{"compound": "Nb5Be2Si", "space_group": "I4/mcm, No. 140", "method": "PBEsol", "formation energy per atom [eV per atom]": -0.34}
{"compound": "LaDyTi2O5S2", "space_group": "Cmmm", "method": "r2SCAN", "ε(0)": 63.7}
{"compound": "Hg2CdSe2S", "space_group": "Cmc21, No. 36", "method": "Meep, on r2SCAN+rVV10 with the gap of HSE06", "WGP ER (λ = 365 nm) [dB]": 13.9, "transmittance of the wire-grid polariser at a wavelength of 365 nm [%]": 75}
{"compound": "LiGaGe2P4", "space_group": "I-42m", "method": "r2SCAN+rVV10", "computed E_gap [eV]": 0.67}
{"compound": "YAg2Zn2V3O12", "space_group": "I41/acd", "system": "(101) surface", "method": "r2SCAN", "surface energy σ [J m⁻²]": 0.84}
{"compound": "Fr2Rb2Se", "space_group": "R-3m", "method": "PBEsol", "incompressibility [GPa]": 5}
{"compound": "Cu3Ga2AlO6", "space_group": "P63/mcm, No. 193", "method": "r2SCAN+U", "mass density [g/cc]": 5.92, "energy relative to competing phases [meV per atom]": 5}
{"compound": "Na2SnGeI3Br3", "space_group": "R3, No. 146", "method": "r2SCAN+rVV10", "atomic volume [A^3/atom]": 34.0}
{"compound": "Zn3Al", "space_group": "P4/mmm, No. 123", "method": "r2SCAN", "incompressibility [GPa]": 89}
{"compound": "InAlP2", "space_group": "I-42d", "system": "bands: hse06, direction: fastest, kelvin: 300, field: 100, length: 50, height: 0.02", "method": "ensemble Monte Carlo (on r2SCAN's valleys corrected by HSE06, with an input set by hand)", "remark": "with an input chosen by hand", "electron drift mobility in the field direction from Monte Carlo simulation [cm²/(V s)]": 330}
{"compound": "BiScO4", "space_group": "P2/c", "method": "r2SCAN+rVV10", "computed E_gap [eV]": 1.59}
{"compound": "HgGa2SiAs4", "space_group": "I-4", "method": "r2SCAN", "incompressibility [GPa]": 70}